DFT results

## amorphous form of InGaZnO4, Ga atom (with a share of the trapped electrons; neighbours O at 1.85, 1.90 and 1.95 Å; nearest metal In at 2.68 Å; 1.79 Å from the defect) at an O vacancy (charge 0; the missing O was bonded to 1 In, 1 Ga and 2 Zn; nearest metals Ga at 1.8 Å, In at 2.3 Å, Zn at 2.5 Å, Zn at 2.5 Å and Zn at 3.2 Å)
r2SCAN results
remark: not checked against measurements; a learned potential made the glass; with the core hole its sign may differ
Ga 1s binding energy shift in the initial-state approximation, relative to the Ga mean in the pristine film: 0.55 eV
Ga 1s binding energy shift without final-state effects, relative to the same atom in the absence of the defect: 0.48 eV

## amorphous form of Ga2O3, Ga atom (bonded to 4 O; 2.76 Å from the defect) at interstitial H (charge -1; as a hydroxyl; nearest metals Ga at 2.4 Å, Ga at 2.4 Å, Ga at 2.8 Å, Ga at 3.2 Å and Ga at 3.4 Å)
r2SCAN results
remark: not checked against measurements; a learned potential made the glass; metals trap two of the electrons, and in HSE06 such forms are almost never as stable as charge +1; includes a lasting rearrangement of the glass; without the cell's charged background, about 0.2 eV higher per unit of positive charge; with the core hole its sign may differ
Ga 1s binding energy shift in the initial-state approximation, relative to the Ga mean in the pristine film: -0.12 eV
Ga 1s binding energy shift without final-state effects, relative to the same atom in the absence of the defect: -0.05 eV